reaction 7/2 [AlH(CH3)2]2(g) + TiF4(g) → TiAl2(s) + 4 Al(CH3)2F(g) + AlH2(CH3)(g) + 5 CH4(g) by CCSD(T) with measured sublimation enthalpies and rev-vdW-DF2's formation energy of the solid => enthalpy change of the reaction at 298 K -1.96 eV
ionizing collision of an electron with a free GeH2Cl2 molecule producing GeHCl2 + H⁺ + 2e by ωB97M-V//ωB97X-D3(BJ) (remark: not checked against measurements) => thermochemical threshold Eth(0 K) 16.83 eV
amorphous ternary oxide containing gallium and zinc in a mole ratio of 2 to 1, H atom (neighbours Ga at 1.63 Å (which has 3 O), Ga at 1.84 Å (3 O); nearest O at 2.65 and 2.76 Å) at an O vacancy holding one H (charge 0; as H on metal; the missing O was bonded to 3 Ga; nearest metals Ga at 1.6 Å, Ga at 1.9 Å, Ga at 2.1 Å, Ga at 3.6 Å and Ga at 3.6 Å) by LAK on r2SCAN geometries (remark: not checked against measurements; a learned potential made the glass; this form is never the stable one in HSE06) => A_iso(¹H) 116 MHz, ¹H hyperfine coupling tensor principal component (smallest in magnitude) 106 MHz, intermediate-magnitude principal value of the ¹H hyperfine tensor 109 MHz, A_max(¹H) (hyperfine principal value of largest magnitude) 134 MHz
initially clean Si(100)-p(2×2) with buckled dimers after adsorption of 1.7 F atoms per nm², reaction 1/2 F2(g) → F(surface), 1.18 nm² cell by RPBE//r2SCAN+rVV10 (remark: r2SCAN+rVV10 missed its lab check on metals) => mean ΔE_rxn from zero up to this coverage -4.37 eV
CHCHCCH adsorbed on Cu(111) by RPBE//rev-vdW-DF2 (remark: the same calculation in rev-vdW-DF2 missed its lab check) => formation energy with CH4(g) and H2(g) as reference states 7.64 eV
gas-phase reaction BH2(NEtMe) → BH2(NHMe) + C2H4 by ωB97M(2)//PBE0-D3(BJ) (remark: not checked against measurements) => ΔH_298K for the reaction 84.1 kJ/mol
electron-impact fragmentation of GeH2(PH3) gas into the cation GeH(PH3)⁺ and the atomic anion H⁻ by B2GP-PLYP-D3(BJ)//ωB97X-D3(BJ) (remark: not checked against measurements) => thermochemical threshold Eth(0 K) 9.03 eV
Si3N4, Si primary knock-on atom (PKA), β-Si3N4 structure, bonded to 4 N, 182-atom cell at 0 K, kicked about 3° off the line of one of its bonds, towards that neighbour, 3° from pointing at a bonded neighbour, 90° from the c axis, on a line that passes 0.1 Å from the N atom 1.7 Å ahead, one trajectory after a recoil of 22.6 eV by HSE06 on r2SCAN geometries (remark: not checked against measurements) => stored energy E_stored of the displacement damage after structural relaxation 9.29 eV
substitutional Mn on the Rh site at the Σ3 (111)[1-10] symmetric tilt grain boundary of CsCl-type RhAl, most stable site, one solute atom per 0.61 nm² by r2SCAN meta-GGA => nearest Al neighbor distance of the Mn solute 2.78 Å, nearest Rh neighbor distance of the Mn solute 3.07 Å, Hirshfeld magnetic moment of the Mn solute 3.70 μB, site volume of the Mn solute from Voronoi tessellation 16.9 Å^3
Cu2O(100) with 5.6 bridging OH per nm² (a model of copper's native oxide), reaction O-[C4H12NSi]* + MoCl5 → O-MoCl4* + [C4H12NSi]Cl at a full inhibitor layer of bis(dimethylamino)dimethylsilane (bound by SiMe2(NMe2)2 + H* → SiC4H12N* + C2H7N; 1.4 per nm²), 1.43 nm² cell by r2SCAN+rVV10 => TS bond length of the reacting Si–Cl pair 2.30 Å, TS bond length of the reacting Mo–O pair 2.09 Å, TS bond length of the reacting Si–O pair 2.08 Å, TS bond length of the reacting Mo–Cl pair 2.43 Å
amorphous In-Ga-Zn oxide (In:Ga:Zn = 2:2:1), O atom (bonded to 2 In and 1 Ga at 1.90 to 2.11 Å), defect-free, quenched sample 4 by LAK on r2SCAN geometries (remark: such values missed their lab check; a learned potential made the glass) => ¹⁷O quadrupolar coupling constant C_Q 4.60 MHz
2H-MoTe2 (P63/mmc) with 12.5% of the Mo atoms replaced by Nb (1.6×10²¹ cm⁻³), bulk layered crystal, periodic array of neutral dopants, at the undoped r2SCAN+rVV10 lattice, no spin-orbit coupling by LAK on r2SCAN+rVV10 geometries (remark: not checked against measurements; the band is ill-defined at some k-points) => band velocity at the Fermi surface normalized to the undoped band's (corrected for the dopant array's band folding) 0.91, unfolded-band spectral weight at kF 73 %, niobium admixture in the band at the Fermi energy 11 %, band weight on replaced host atom (undoped, at FS) 10 %
InMe3 adsorbed on bare anatase TiO2(101), coverage 0.86 per nm², intact by r2SCAN+rVV10 => net atoms-in-molecules (Bader) charge on the adsorbate 0.04 e, vacuum-level change caused by the adsorbate -0.06 eV
surface dissociation step AlHF2* + * → AlHF* + F* on Al/Co-terminated CoAl(110) by optB88-vdW//rev-vdW-DF2 (remark: this method puts whole depositions too far uphill) => energy of reaction with all species adsorbed separately 0.69 eV
gas-phase reaction CF2BrI⁻ → CF2Br + I⁻ by ωB97M-V//ωB97X-D3(BJ) (remark: not checked against measurements) => E_diss at 0 K 0.60 eV
surface reaction Al(CH3CH(CH2)CH3)Br(ads) → AlBr(ads) + CH3CH(CH2)CH3(ads) on Al3Sc(111) with Al/Sc termination by r2SCAN+rVV10//rev-vdW-DF2 (remark: the same calculation in rev-vdW-DF2 missed its lab check) => Ea from the adsorbed reactant 1.22 eV
Σ5 (001) twist grain boundary in bcc Nb by RPBE (remark: not checked against measurements) => work of separation 3.15 J/m²
dehydrated a-SiO2 (1.4 free OH nm⁻², strained and exposed Si), reaction O-H* + Hf(NEtMe)4 → O-Hf(NEtMe)3* + HNEtMe (Hf(NEtMe)4 = tetrakis(ethylmethylamido)hafnium), 1.45 nm² cell, gas at 10 Pa by transition-state theory on ωB97M-V//r2SCAN+rVV10 (remark: r2SCAN+rVV10 missed its lab check on sticking probabilities; no saddle was found; one patch of a glass that a learned potential made; the path is probably at a poor site; the slab has a lower form; with estimated vibrations) => log10(net TOF / s⁻¹) at 150 °C, without competing reactions -5.8, log10(net TOF / s⁻¹) at 250 °C, without competing reactions -1.6, log10(net TOF / s⁻¹) at 350 °C, without competing reactions 1.2, log10(net TOF / s⁻¹) at 450 °C, without competing reactions 3.0
rock-salt TiC, fluorine hopping between interstitial positions, path: the lowest for long-range travel by RPBE (remark: not checked against measurements) => activation energy for migration 4.73 eV
gas-phase dissociation HNsBu2 → NsBu2 + H, parent molecule: di-sec-butylamine by PBE0-D3(BJ)//ωB97X-D3(BJ) (remark: not checked against measurements) => bond dissociation energy at 0 K 3.76 eV
RuF3(ads) → RuF2(ads) + F(ads) on the Ru(0001) surface by optB88-vdW//rev-vdW-DF2 (remark: the same calculation in rev-vdW-DF2 missed its lab check) => Ea from the adsorbed reactant 0.44 eV
Ti-for-P substitution in suspended monolayer black phosphorus by HSE06 hybrid DFT (remark: such sites, shapes and spins missed their lab check) => net spin magnetic moment (q = +1) 0.0 μB, Ti–P bond length to the nearest neighbor (q = +1) 2.34 Å, Bader net charge on titanium in charge state +1 1.53 e, net spin magnetic moment (q = 0) 1 μB, Ti–P bond length to the nearest neighbor (q = 0) 2.37 Å, Bader net charge on titanium in charge state 0 1.46 e
Cl-covered Ag(100) at a coverage of 3.0 Cl atoms/nm², starting from the clean surface, reaction Cl(g) → Cl(surface), 1.33 nm² cell by r2SCAN+rVV10 (remark: this method missed its lab check) => mean ΔE_rxn from zero up to this coverage -3.49 eV
ZrOsSi (No. 62), r2SCAN structure, axes b < a < c by r2SCAN with spin–orbit coupling + Boltzmann transport with a constant mean free path (remark: the same calculation in r2SCAN missed its lab check; it has a gap, or nearly one, in some functional, so may be no metal; a component's sign depends on the scattering that is assumed) => ordinary low-field Hall coefficient RH for B ∥ a at 295 K (negative for electrons) 74.0 ×10⁻¹⁰ m³/C, ordinary low-field Hall coefficient RH for B ∥ b at 295 K (negative for electrons) 51.3 ×10⁻¹⁰ m³/C, normal Hall coefficient at 295 K in a weak magnetic field parallel to c (negative for n-type conduction) -52.1 ×10⁻¹⁰ m³/C, direction-averaged ordinary low-field Hall coefficient RH at 295 K (negative for electrons) 24.4 ×10⁻¹⁰ m³/C